Calculated properties

| compound | symmetry | case | method | remark | IP [eV] | experiment |
|---|---|---|---|---|---|---|
| KHSe3(0 0 1) slab | P-1 | 12.6 Å thick film | hybrid DFT (HSE06) | - | 5.35 | - |
| CdHg2SeTe2(0 1 0) slab | Cmc21 | 3.9 Å thick film | r2SCAN+D4 | - | 5.39 | - |
| Pb4CdS5 (lead cadmium sulfide) | Immm | (1 0 0) facet, 4.1 Å thick film | vdW-DF2 | doubtful: the cells may differ in a second way, such as a distortion that only some of them made, so their differences needn't come from the stated change | 5.20 | - |
| Cd2ZnS2Te(11-20) slab | P3m1 | 4.1 Å thick film | DFT (r2SCAN) | - | 6.05 | - |
| CdZn3S3Te(0 1 0) slab | Cm | 7.9 Å thick film | DFT-PBEsol | - | 5.66 | - |
| Li3NbO4 (lithium niobium oxide) | Pmn21 | (1 1 0) facet, 8.5 Å thick film | mBEEF | - | 6.88 | - |
| CsBr | P63/mmc | (10-10) surface, 12.9 Å film | HSE12 | - | 5.74 | CsBr (Pm-3m): ionisation energy = 7.29 eV (photoelectric threshold) |
| Sr2SnO4 (strontium tin oxide) | Cmce | (1 1 0) facet, 5.2 Å thick film | r2SCAN+D3(BJ) | - | 4.63 | - |
| GaTaO4 | C2/m | (001) surface, 12.8 Å film | DFT (r2SCAN) | - | 7.21 | - |
| KCd2F5 (potassium cadmium fluoride) | Immm | (1 0 0) facet, 3.5 Å thick film | hybrid DFT (HSE06) | - | 8.21 | - |
| In2AsSb(1 1 0) slab | Pmc21 | 7.7 Å thick film | hybrid DFT (HSE06) | - | 5.11 | - |
| CdAt2 | P-3m1 | two-dimensional crystal, 2-layer slab | DFT-PBEsol | - | 5.76 | - |
| Hf2SnS5Se | - | neutral Se-on-S antisite (site 2 of 5) in a sheet, 27-atom cell | DFT (r2SCAN) | doubtful | 6.59 | - |
| InAlS2 (indium aluminum sulfide) | C2 | (1 0 0) facet, 15.0 Å thick film | DFT-PBEsol | - | 4.74 | - |
| MgAgCl3 (magnesium silver chloride) | P-31m | (10-10) facet, 22.7 Å thick film | DFT-PBEsol | - | 7.06 | - |
| Rb2Si2Se5 | C2/c | (010) surface, 8.0 Å film | DFT-PBEsol | - | 5.10 | - |
| GaVO4 (gallium vanadium oxide) | Cmcm | (1 1 0) facet, 9.2 Å thick film | SOGGA | - | 4.16 | - |
| Al2PAs | - | (110) film, about 8 Å thick | optB88-vdW | - | 5.79 | - |
| Ga3AlN4 (gallium aluminum nitride) | Cm | (0 1 0) facet, 7.9 Å thick film | DFT (r2SCAN) | - | 5.94 | - |
| Sr2Sc2O5 (strontium scandium oxide) | C2/m | (0 1 0) facet, 8.2 Å thick film | HISS | - | 5.75 | - |
| MgCd2Se3 (magnesium cadmium selenide) | P-3m1 | (10-10) facet, 13.7 Å thick film | DFT (r2SCAN) | - | 6.11 | - |
| MgHgBeS3 (magnesium mercury beryllium sulfide) | P3m1 | (11-20) facet, 3.9 Å thick film | HSE06@PBE | - | 6.61 | - |
| CsBeCl3 (cesium beryllium chloride) | C2/m | (1 1 0) facet, 14.0 Å thick film | DFT (r2SCAN) | - | 6.75 | - |
| Mg2MnCl6 (magnesium manganese chloride) | - | neutral Mg on the Cl site (MgCl) (next to 2 Mg and 1 Mn) in a sheet, supercell of 27 atoms | TASK | doubtful | 4.23 | - |
| Sr2InNbO6 (strontium indium niobium oxide) | P21/c | (0 1 0) facet, 8.6 Å thick film | DFT (r2SCAN) | - | 5.92 | - |
| CdHg3Te4 (cadmium mercury telluride) | R3m | (11-20) facet, 4.6 Å thick film | DFT-PBEsol | - | 5.08 | - |
| Zr3Se4Te2 | - | two-dimensional crystal | HISS | - | 5.78 | - |
| SbBO3 | P-1 | two-dimensional crystal, 4-layer slab | HSE03 | - | 6.40 | - |
| Ca2ScSbO6(0 1 0) slab | P21/c | 8.5 Å thick film | DFT-PBEsol | - | 6.20 | - |
| BaMgSi (barium magnesium silicide) | Pnma | (0 1 0) facet, 9.5 Å thick film | rMS-RPBEl | - | 2.73 | - |
| CaInO2Cl(1 0 0) slab | C2/m | 5.4 Å thick film | DFT (LDA) | - | 6.83 | - |
| GaAlS2Se(0 1 0) slab | Cm | 11.2 Å thick film | hybrid DFT (HSE06) | - | 6.70 | - |